Simulation summary

When an additional Ga atom in F-doped silica glass (SiOF) with 7% F (total cell charge +1, mean over cells of the lowest-energy site) is calculated with DFT-r2SCAN (remark: this method missed its lab check; the glass is a bond-switching model), the NN distance around Ga is 2.54 angstrom.